Simulation summary

PtPd2Ag6 (space group C2/m), Au_{Ag} defect (next to 8 Ag, 1 Pd and 3 Pt), 8.33% Au-doped / DFT (r2SCAN) / unit cell dimension a: 8.974 Å / length of lattice vector b: 4.063 Å / cell parameter along the c axis: 8.535 Å / mean distance between the dopant and its 12 nearest neighbours: 2.863 Å / ΔV_atom/V_atom: 0.133 %
HfZrBiSb (space group P-3m1) / BEEF-vdW / electronic density of states near the Fermi level (within about 0.4 eV): 0.430 states/eV per atom